Calculated properties

We ran CCSD(T)//ωB97X-D3(BJ) on the reaction CN(g) → N(g) + C(g) (parent molecule: cyano radical) (remark: not checked against measurements) and found that its bond cleavage energy at 0 K is 7.55 eV.